PBEsol run on Co1 Fe2 Mn2 in I4mm, no. 107 finished: density of states within about 0.2 eV of the Fermi level = 1.024 states/eV per atom, spin polarisation near the Fermi level = 45.45 %, largest spin moment on one atom = 2.429 μB